Calculated properties

According to transition-state theory with Eckart tunneling on CCSD(T)//ωB97X-D3(BJ), gas-phase ligand exchange between BBr$_3$ and SiH$_2$Cl$_2$ to form BBr$_2$Cl and SiH$_2$BrCl (remark: not checked against measurements; its basis overbinds saddles with such heavy atoms, so the barrier is probably too low) has a log10 rate constant (cm3 molecule-1 s-1, 100 °C, high-P limit) of -31.0, a log10 rate constant (cm3 molecule-1 s-1, 200 °C, high-P limit) of -27.6, a log10 rate constant (cm3 molecule-1 s-1, 300 °C, high-P limit) of -25.3 and a log10 rate constant (cm3 molecule-1 s-1, 400 °C, high-P limit) of -23.7.
According to transition-state theory with Eckart tunneling on r²SCAN-D4//ωB97X-D3(BJ), the gas-phase protolysis MoO2Cl2 + (CH3)3CNH2 → MoO2((CH3)3CNH)Cl + HCl (remark: the same calculation in ωB97M-V missed its lab check on rates) has a log10 rate constant (cm3 molecule-1 s-1, 100 °C, high-P limit) of -19.3, a log10 rate constant (cm3 molecule-1 s-1, 200 °C, high-P limit) of -18.5, a log10 rate constant (cm3 molecule-1 s-1, 300 °C, high-P limit) of -18.0 and a log10 rate constant (cm3 molecule-1 s-1, 400 °C, high-P limit) of -17.6.
At the transition-state theory with Eckart tunneling on PBE0-D3(BJ)//ωB97X-D3(BJ) level, the reaction of Ga(C$_2$H$_5$)$_3$ with HI to form Ga(C$_2$H$_5$)$_2$I and C$_2$H$_6$ in the gas phase (remark: the same calculation in ωB97M-V missed its lab check on rates) shows a log10 rate constant (cm3 molecule-1 s-1, 100 °C, high-P limit) of -13.0, a log10 rate constant (cm3 molecule-1 s-1, 200 °C, high-P limit) of -13.1, a log10 rate constant (cm3 molecule-1 s-1, 300 °C, high-P limit) of -13.1 and a log10 rate constant (cm3 molecule-1 s-1, 400 °C, high-P limit) of -13.1.
At the transition-state theory with Eckart tunneling on PW6B95-D3(BJ)//ωB97X-D3(BJ) level, the gas-phase reaction CH3CH2OH + cyclo[OSiH2OSiH2OSiH2] → CH3CH2OSiH2OSiH2OSiH2OH (second reactant: a molecular model of a siloxane ring of three Si; surface modeled: silica) (remark: not checked against measurements) shows a log10 rate constant (cm3 molecule-1 s-1, 100 °C, high-P limit) of -26.3, a log10 rate constant (cm3 molecule-1 s-1, 200 °C, high-P limit) of -23.9, a log10 rate constant (cm3 molecule-1 s-1, 300 °C, high-P limit) of -22.2 and a log10 rate constant (cm3 molecule-1 s-1, 400 °C, high-P limit) of -21.0.
At the transition-state theory with Eckart tunneling on ωB97M-V//ωB97X-D3(BJ) level, the gas-phase reaction CH3CH2OH + Si(OH)(OSiH3)3 → H2O + Si(OSiH3)3(OCH2CH3) (second reactant: a molecular model of a lone silanol; surface modeled: silica) (remark: not checked against measurements) shows a log10 rate constant (cm3 molecule-1 s-1, 100 °C, high-P limit) of -27.5, a log10 rate constant (cm3 molecule-1 s-1, 200 °C, high-P limit) of -25.3, a log10 rate constant (cm3 molecule-1 s-1, 300 °C, high-P limit) of -23.8 and a log10 rate constant (cm3 molecule-1 s-1, 400 °C, high-P limit) of -22.7.
At the transition-state theory with Eckart tunneling on r²SCAN-D4//ωB97X-D3(BJ) level, the O-atom transfer MoO$_2$Br$_2$(g) + CO(g) → MoOBr$_2$(g) + CO$_2$(g) (remark: the same calculation in ωB97M-V missed its lab check on rates; needs a change of spin, so may be far slower) shows a log₁₀ k$_∞$ at 100 °C (singlet PES, k$_∞$ in cm³ molec⁻¹ s⁻¹) of -26.9, a log₁₀ k$_∞$ at 200 °C (singlet PES, k$_∞$ in cm³ molec⁻¹ s⁻¹) of -24.1, a log₁₀ k$_∞$ at 300 °C (singlet PES, k$_∞$ in cm³ molec⁻¹ s⁻¹) of -22.2 and a log₁₀ k$_∞$ at 400 °C (singlet PES, k$_∞$ in cm³ molec⁻¹ s⁻¹) of -20.9.
At the transition-state theory with Eckart tunneling on ωB97M-V//ωB97X-D3(BJ) level, the reaction AlCl3(g) + Si2H6(g) → Al(SiH3)Cl2(g) + SiH3Cl(g) (remark: not checked against measurements; part of the path wasn't followed, so the barrier may be higher) shows a log10 rate constant (cm3 molecule-1 s-1, 100 °C, high-P limit) of -30.4, a log10 rate constant (cm3 molecule-1 s-1, 200 °C, high-P limit) of -27.0, a log10 rate constant (cm3 molecule-1 s-1, 300 °C, high-P limit) of -24.7 and a log10 rate constant (cm3 molecule-1 s-1, 400 °C, high-P limit) of -23.1.
At the transition-state theory with Eckart tunneling on PW6B95-D3(BJ)//ωB97X-D3(BJ) level, the gas-phase abstraction Ru(EtCp)2 + OH → Ru(cyclo[C(CHCH3)CHCHCHCH])(EtCp) + H2O (remark: not checked against measurements; overstated, as the saddle lies below the reactants) shows a log10 rate constant (cm3 molecule-1 s-1, 100 °C, high-P limit) of -10.0, a log10 rate constant (cm3 molecule-1 s-1, 200 °C, high-P limit) of -10.6, a log10 rate constant (cm3 molecule-1 s-1, 300 °C, high-P limit) of -11.0 and a log10 rate constant (cm3 molecule-1 s-1, 400 °C, high-P limit) of -11.2.
At the transition-state theory with Eckart tunneling on PBE0-D3(BJ)//ωB97X-D3(BJ) (ωB97X-V for some structures) level, the gas-phase reaction Ru(C6H6) + Si(OH)4 → RuH(OSi(OH)3)(C6H6) (second reactant: a molecular model of a silanol, in a model with no Si-H; surface modeled: silica) (remark: not checked against measurements; another of the model's groups binds in the highest saddle, which may lie too low; needs a change of spin, so may be far slower; overstated, as the saddle lies below the reactants) shows a log₁₀ k$_∞$ at 100 °C (singlet PES, k$_∞$ in cm³ molec⁻¹ s⁻¹) of -13.3, a log₁₀ k$_∞$ at 200 °C (singlet PES, k$_∞$ in cm³ molec⁻¹ s⁻¹) of -13.8, a log₁₀ k$_∞$ at 300 °C (singlet PES, k$_∞$ in cm³ molec⁻¹ s⁻¹) of -14.1 and a log₁₀ k$_∞$ at 400 °C (singlet PES, k$_∞$ in cm³ molec⁻¹ s⁻¹) of -14.3.
At the transition-state theory with Eckart tunneling on ωB97M-V//ωB97X-D3(BJ) level, the gas-phase silylation Al(CH3)3 + SiH2Cl2 → Al(SiHCl2)(CH3)2 + CH4 (remark: not checked against measurements) shows a log10 rate constant (cm3 molecule-1 s-1, 100 °C, high-P limit) of -32.3, a log10 rate constant (cm3 molecule-1 s-1, 200 °C, high-P limit) of -28.6, a log10 rate constant (cm3 molecule-1 s-1, 300 °C, high-P limit) of -26.1 and a log10 rate constant (cm3 molecule-1 s-1, 400 °C, high-P limit) of -24.3.
At the transition-state theory with Eckart tunneling on PW6B95-D3(BJ)//ωB97X-D3(BJ) level, the homogeneous gas reaction MoO$_2$F$_2$ + HI → MoO(OH)F$_2$I (addition route) (remark: not checked against measurements; may be far slower at low pressure) shows a log10 rate constant (cm3 molecule-1 s-1, 100 °C, high-P limit) of -21.2, a log10 rate constant (cm3 molecule-1 s-1, 200 °C, high-P limit) of -19.6, a log10 rate constant (cm3 molecule-1 s-1, 300 °C, high-P limit) of -18.5 and a log10 rate constant (cm3 molecule-1 s-1, 400 °C, high-P limit) of -17.7.
According to transition-state theory with Eckart tunneling on PW6B95-D3(BJ)//ωB97X-D3(BJ), the gas-phase reaction between Zn(C$_2$H$_5$)$_2$ and OH yielding Zn(CH$_3$CH)(C$_2$H$_5$) and H$_2$O by abstraction (remark: in ωB97M-V at 300 °C it's limited by collisions, so only an upper bound; overstated, as the saddle lies below the reactants) has a log10 rate constant (cm3 molecule-1 s-1, 100 °C, high-P limit) of -9.2, a log10 rate constant (cm3 molecule-1 s-1, 200 °C, high-P limit) of -9.2, a log10 rate constant (cm3 molecule-1 s-1, 300 °C, high-P limit) of -9.2 and a log10 rate constant (cm3 molecule-1 s-1, 400 °C, high-P limit) of -9.3.
According to transition-state theory with Eckart tunneling on ωB97M-V//ωB97X-D3(BJ), gas-phase ligand exchange between NbCl$_5$ and AlH(CH$_3$)$_2$ to form NbHCl$_4$ and Al(CH$_3$)$_2$Cl (remark: not checked against measurements; in ωB97M-V at 300 °C it's limited by collisions, so only an upper bound; overstated, as the saddle lies below the reactants) has a log10 rate constant (cm3 molecule-1 s-1, 100 °C, high-P limit) of -9.5, a log10 rate constant (cm3 molecule-1 s-1, 200 °C, high-P limit) of -9.4, a log10 rate constant (cm3 molecule-1 s-1, 300 °C, high-P limit) of -9.4 and a log10 rate constant (cm3 molecule-1 s-1, 400 °C, high-P limit) of -9.4.
According to transition-state theory with Eckart tunneling on r²SCAN-D4//ωB97X-D3(BJ), the oxidative addition PtCl2(CO)2(g) + HCl(g) → PtHCl3(CO)2(g) (remark: the same calculation in ωB97M-V missed its lab check on rates; may be far slower at low pressure) has a log10 rate constant (cm3 molecule-1 s-1, 100 °C, high-P limit) of -39.9, a log10 rate constant (cm3 molecule-1 s-1, 200 °C, high-P limit) of -34.3, a log10 rate constant (cm3 molecule-1 s-1, 300 °C, high-P limit) of -30.6 and a log10 rate constant (cm3 molecule-1 s-1, 400 °C, high-P limit) of -27.9.
At the transition-state theory with Eckart tunneling on ωB97M-V//ωB97X-D3(BJ) level, gas-phase ligand exchange between CuCl and AlH(CH$_3$)$_2$ to form CuH and Al(CH$_3$)$_2$Cl (remark: not checked against measurements; in ωB97M-V at 300 °C it's limited by collisions, so only an upper bound; overstated, as the saddle lies below the reactants; the pair may be trapped as a complex) shows a log10 rate constant (cm3 molecule-1 s-1, 100 °C, high-P limit) of -9.4, a log10 rate constant (cm3 molecule-1 s-1, 200 °C, high-P limit) of -9.4, a log10 rate constant (cm3 molecule-1 s-1, 300 °C, high-P limit) of -9.3 and a log10 rate constant (cm3 molecule-1 s-1, 400 °C, high-P limit) of -9.3.
According to transition-state theory with Eckart tunneling on PW6B95-D3(BJ)//ωB97X-D3(BJ), the gas-phase reaction SiCl(CH3)3 + Si(CH3)(OSiH3)3 → Si(CH3)4 + SiCl(OSiH3)3 (second reactant: a molecular model of a methyl; surface modeled: a low-k organosilicate) (remark: not checked against measurements; another of the model's groups binds in the highest saddle, which may lie too low) has a log10 rate constant (cm3 molecule-1 s-1, 100 °C, high-P limit) of -47.0, a log10 rate constant (cm3 molecule-1 s-1, 200 °C, high-P limit) of -40.4, a log10 rate constant (cm3 molecule-1 s-1, 300 °C, high-P limit) of -36.2 and a log10 rate constant (cm3 molecule-1 s-1, 400 °C, high-P limit) of -33.1.